CsSmS2 (space group R-3m), (11-20) surface, 4.2 Å film
functional: GGA-PBEsol
remark: doubtful: the average over energy may be far from the value at the Fermi level itself, and can even change the other way
density of states within about 0.2 eV of the Fermi level: 1.917 states/eV per atom

Mg2SiGeO6 (space group Cm)
functional: rigid-ion Morse (force field)
remark: doubtful: it relaxed to a cell whose proportions differ from the given one's by over 8%
bulk modulus: 138 GPa

V6Mo, (100)-oriented film, about 9 Å thick ({332} on the underlying cubic axes), with Ta for the outermost V
functional: GGA-PBEsol
density of states within about 0.2 eV of the Fermi level: 1.321 states/eV per atom

Ga4AlP2Sb3 (space group R3m), cadmium on the gallium site (site 3 of 4), 1 in 16
functional: GGA-PBEsol
substitution energy: 0.29 eV

TaFe2Ni9 (space group P4/mmm), neutral Ni vacancy (site 3 of 4), 48-atom cell, from the pure elements
functional: r²SCAN
formation energy: 1.86 eV

Cd4Zn4Se7Te (space group Pm), indium on the zinc site (site 4 of 4), 1 in 8
functional: HSE
remark: doubtful
calculated widest gap near the Fermi level: 0.909 eV
net spin moment of the cell: 0.000 μB
largest spin moment on one atom: 0.000 μB

LaPtPdGa2 (space group Cmme), iron on the platinum site, 1 in 6
functional: GGA-PBEsol
remark: doubtful: this method may have relaxed the cell to another structure than the given one
density of states within about 0.4 eV of the Fermi level: 0.650 states/eV per atom
spin polarisation near the Fermi level: -7.09 %
net spin moment of the cell: 1.519 μB
largest spin moment on one atom: 1.613 μB

Ti3Pt5 (space group P4/mmm), neutral platinum vacancy defect (next to 2 Pt and 8 Ti), 32-atom cell, Pt-rich
functional: MACE-MPA-0 (machine-learned potential)
formation energy: 2.51 eV

Ni3AuO (space group Pm-3m), neutral gold vacancy defect, 35-atom cell
functional: r²SCAN
density of states within about 0.4 eV of the Fermi level: 1.293 states/eV per atom

Pd3NiSe6 (space group R3)
functional: DFT-LDA
remark: doubtful
density of states within about 0.4 eV of the Fermi level: 0.519 states/eV per atom

AgAl2Te4 (space group P-42m), neutral silver vacancy defect, 28-atom cell, from the pure elements
functional: PET-OMAD-S (machine-learned potential)
formation energy: 0.00 eV

Pb4SeS2 (space group C2/m)
functional: r²SCAN
formation energy: -0.44 eV per atom

Pt3Se4Te2, vanadium on the platinum site (next to 3 Se and 3 Te) in a sheet, 1 in 9
functional: MS2
remark: doubtful
ionization potential: 5.02 eV

InGa2AlS6 (space group C2/c)
functional: SCAN+rVV10
remark: doubtful: it includes the strain energy of another functional's geometry
formation energy: -0.90 eV per atom

Sr6TeSe2I6 (space group C2/m)
functional: rMS-RPBEl
remark: doubtful: it includes the strain energy of another functional's geometry
energy of mixing from Sr2TeI2 and Sr2SeI2 in the R-3m structure: 4.193 meV/atom

BeZnCuGaSe4 (space group I-4)
functional: HSE
volume: 21.0 Å³ per atom

Sn5HgSe6 (space group C2/m), (010) surface, 12.5 Å film
functional: PET-OMat-S (machine-learned potential)
surface energy: 0.17 J/m²

Au5Cu (space group Amm2), (010) surface, 8.5 Å film
functional: r²SCAN
mean distance to the nearest neighbour: 2.657 Å
distance between the film's outermost nuclei: 7.309 Å
shortest distance between two atoms: 2.500 Å

Ti2NbRh3 (space group P4/mmm), (110) surface, 6.2 Å film
functional: r²SCAN
mean distance to the nearest neighbour: 2.591 Å
distance between the film's outermost nuclei: 4.562 Å
shortest distance between two atoms: 2.498 Å

TaWGe2Si2(110) (space group P4/mmm), 4.6 Å film
functional: GGA-PBEsol
work function: 4.53 eV

MnNi5P (space group P4/mmm), copper on the nickel site (11-fold site), 1 in 20
functional: BEEF-vdW
density of states within about 0.4 eV of the Fermi level: 0.552 states/eV per atom
spin polarisation near the Fermi level: 27.23 %
net spin moment of the cell: 17.86 μB
largest spin moment on one atom: 3.527 μB

Cs2PdS2 (space group Immm), P substituting for S, 1 in 14
functional: GGA-PBEsol
net spin moment of the cell: 1 μB
largest spin moment on one atom: 0.279 μB

Ni4Cu3Zn (space group I4/mmm), Al substituting for Zn, 1 in 4
functional: BEEF-vdW
remark: doubtful: it includes the strain energy of another functional's geometry
substitution energy: -1.31 eV

NbCo2Ni(0001) (space group R-3m), 12.3 Å film
functional: vdW-DF2
work function: 5.18 eV